Calculated properties

With DFT-r2SCAN, we obtain for a substitutional S impurity at the O site in tetragonal TiBaO₃ (on the 1b site with 2 Ti neighbours at a mean 2.05 Å) (remark: the perfect host is probably unstable at 0 K) a r_min(S–O), charge state q = +3 of 1.61 angstrom, an off-center displacement of S (charge state +3) of 0.22 angstrom, a r_min(S–O), charge state q = +2 of 1.70 angstrom and an off-center displacement of S (charge state +2) of 0.21 angstrom.
With DFT-r2SCAN, we obtain for S on O's site in alpha-Ga2O3 (space group R-3c) (remark: this charge state isn't settled) a r_min(S–O), charge state q = +6 of 1.53 angstrom, an off-center displacement of S (charge state +6) of 1.37 angstrom, a r_min(S–O), charge state q = +5 of 1.53 angstrom, an off-center displacement of S (charge state +5) of 1.45 angstrom, a r_min(S–Ga), charge state q = 0 of 2.15 angstrom and an off-center displacement of S (charge state 0) of 0.09 angstrom.
With DFT-HSE06, we obtain for a substitutional S impurity at the O site in monoclinic ZrO₂ (space group No. 14) (on the 4e site with 3 Zr + 1 O neighbours at a mean 2.21 Å) a r_min(S–O), charge state q = +6 of 1.51 angstrom, an off-center displacement of S (charge state +6) of 1.34 angstrom, a r_min(S–O), charge state q = +4 of 1.57 angstrom, an off-center displacement of S (charge state +4) of 1.01 angstrom, a r_min(S–O), charge state q = +2 of 1.69 angstrom and an off-center displacement of S (charge state +2) of 1.40 angstrom.
With DD-RSH-CAM, we obtain for a substitutional S impurity at the O site in monoclinic ordered Hf₀.₅Zr₀.₅O₂ (space group No. 4) (an ordered alloy, on the 2a site with 2 Zr + 1 Hf + 1 O neighbours at a mean 2.21 Å) a r_min(S–O), charge state q = +4 of 1.56 angstrom, an off-center displacement of S (charge state +4) of 1.23 angstrom, a r_min(S–O), charge state q = +2 of 1.66 angstrom, an off-center displacement of S (charge state +2) of 0.25 angstrom, a r_min(S–Zr), charge state q = 0 of 2.36 angstrom and an off-center displacement of S (charge state 0) of 0.44 angstrom.